Computed values

LiAlSiI₃Br₅ (space group P2₁3) was studied in DFT-r2SCAN, where its atomic volume equals 37 Å3/atom.

TlAsO₂ (space group Cc) was studied in r²SCAN+rVV10, where its atomic volume equals 19 Å3/atom.

Y₂ScIr (space group P2₁/c) was studied in DFT-r2SCAN, where its atomic volume equals 25 Å3/atom.

LaAl₂(BO₃)₃ (space group P321) was studied in DFT-r2SCAN, where its atomic volume equals 10 Å3/atom.

BaMnOS (space group Cmcm) was studied in r²SCAN+rVV10, where its atomic volume equals 20 Å3/atom.

CsRbNiAs2 (space group Cmcm) was studied in DFT-r2SCAN, where its atomic volume equals 30 Å3/atom.

Within DFT-PBE, Cs2In3I11 (space group C2) is found to have an atomic volume of 112 Å3/atom.

Within r²SCAN+rVV10, CsNi₈Bi₈ (space group P422) is found to have an atomic volume of 24 Å3/atom.

Hf₃Ru₃SiP₂ (space group P-62m) was studied in DFT-PBE, where its atomic volume equals 15 Å3/atom.

Ti₁₅Ga₂Sn₃ (space group R3m) was studied in DFT-PBE, where its atomic volume equals 17 Å3/atom.

NiRh₃Be₃ (space group R-3) was studied in DFT-r2SCAN, where its atomic volume equals 11 Å3/atom.

BaHfCl6 (space group R-3) was studied in r²SCAN+rVV10, where its atomic volume equals 29 Å3/atom.

Within r²SCANh, Ac₃O₄(N₃) (space group R-3m) is found to have an atomic volume of 19 Å3/atom.

Lu₂Zr₃O₉ (space group P1) was studied in DFT-r2SCAN, where its atomic volume equals 12 Å3/atom.

Li₂TmScO₄ (space group R-3m) was studied in DFT-r2SCAN, where its atomic volume equals 11 Å3/atom.

Within r²SCAN+D4, IrTeCl (space group P-3) is found to have an atomic volume of 24 Å3/atom.